Simulation summary

crystal	system	theory	remark	free-surface segregation energy from a substitutional site in bulk Al3Sc (negative if bound) (solute on the Al3Sc fracture surface) [eV]
Cu replacing Sc at the coincidence-site interface joining the (111) face of Al$_{3}$Sc to the Si-terminated (111) face of 3C-SiC	A = 1.16 nm² per solute, coincidence lattice of 4:13 surface meshes, azimuthal rotation 13.9°, SiC strained by 4.1% and 4.1%	r2SCAN	not checked against measurements; an idealized interface, with no sites tried inside the SiC; the conductor would break within itself first	-0.69